First-principles data

formula; space group; system; functional; remark; result
a (001) superlattice of rock-salt MgO and ZnO; -; 2 and 1 cation planes in turn, stress-free, space group I4/mmm; GGA-PBEsol; not checked against measurements; "wavenumber of the lowest-lying optic mode at the Brillouin-zone centre (24-atom cell, no LO–TO splitting) 101 cm-1; Gamma-point frequency of the top optical branch (24-atom cell, nonanalytic term omitted) 638 cm-1"
NH2/NH-terminated β-Si3N4(0001) (6.0 NH2 nm⁻², 6.0 NH nm⁻²); -; band of the rock of NH2 bonded to Hf (one mode per cell) at the reacting site after the step N-HfCl(NH2)2* + NH3 → N-Hf(NH2)3* + HCl (earlier: HfCl4 binds at N-H and loses Cl as HCl, then NH3 replaces the grafted group's Cl with NH2, releasing HCl (twice)), slab model with a cell area of 1.5 nm²; r²SCAN+rVV10; "not checked against measurements; the product may have lower forms; less sure, as it couples to atoms that were held"; IR intensity per cell with the field normal to the surface 14 km/mol
hydroxyl-covered (0001) face of hexagonal La2O3 with an areal density of 10.0 OH nm⁻²; -; reaction O-H* + TaCl5 → O-TaCl4* + HCl (first ligand exchange), 1.20 nm² simulation cell; RPBE//r²SCAN+rVV10; "r2SCAN+rVV10 missed its lab check on barriers; a higher saddle may lie on the way; the saddle covers only a later part of the step; the saddle may be that of another motion"; ΔE‡ measured from the infinitely separated reactants -1.18 eV
Si(100)-(2×1), with one H on each dimer atom; -; "band of the C-C stretch of CH3 bonded to C (mixed with the rock of CH3 bonded to C; skeletal bend at C bonded to three C and N; the highest in wavenumber of 3 such; 4 modes per cell) at the reacting site after the step Si-H* + Mo(NtBu)2(NMe2)2 → Si-Mo(NtBu)2(NMe2)* + HNMe2, 1.2 nm² cell"; rev-vdW-DF2; "not checked against measurements; the product may have lower forms"; IR intensity per cell with the field normal to the surface 8.6 km/mol
amorphous In-Zn oxide (In:Zn = 2:1); -; "Zn atom (bonded to 4 O; 2.98 Å from the defect) at interstitial H (charge +1; as a hydroxyl; nearest metals Zn at 2.4 Å, Zn at 2.6 Å, In at 2.7 Å, In at 2.9 Å and In at 2.9 Å)"; r²SCAN; "not checked against measurements; a learned potential made the glass; without the cell's charged background, about 0.2 eV higher per unit of positive charge; with the core hole its sign may differ"; "Zn 1s BE shift (initial state only) vs. mean Zn BE of the defect-free film 0.55 eV; initial-state Zn 1s core-level binding energy shift relative to the same atom in the defect-free structure 0.01 eV"
bimolecular oxidative-addition reaction between Ru(CH2CHCH2)2(g) and CH4(g) producing RuH(CH2CHCH2)2(CH3)(g); -; -; r²SCAN-D4//ωB97X-D3(BJ); the same calculation in ωB97M-V missed its lab check on activation energies; TS enthalpy at 298 K relative to separated reactants (singlet pathway, step 2 of 2) 9.4 kJ mol⁻¹
Mg3CdTe4; P-43m; Bi on Te's site, an ordered alloy; HSE; "spin-orbit coupling matters here, and is left out; a charge may not be stable; the host's gap may be too narrow; not checked against measurements"; "triple donor level (+2/+3) above E_v 0.14 eV; triple donor level (+2/+3) below E_c 2.61 eV; double donor level (+1/+2) above E_v 0.39 eV; double donor level (+1/+2) below E_c 2.37 eV; donor level (0/+1) above E_v 0.54 eV; donor level (0/+1) below E_c 2.21 eV"
substrate-free HfO2 film with a thickness of 6 cation layers, cut parallel to the (100) plane of the polar Pca21 crystal; -; polar along c, 1×2 lateral cell, bare faces, 2 Sc for Hf with 1 O vacancy per 51 Å², dopants in the innermost layers; PBEsol on r²SCAN+rVV10 geometries; "not checked against measurements; the doped film is only metastable; includes a rearrangement of a face"; "scandium dissolution energy (bixbyite Sc2O3 in, monoclinic HfO2 out) 0.556 eV per Sc; absolute difference in vacuum-level step between the doped and undoped films 0.24 eV"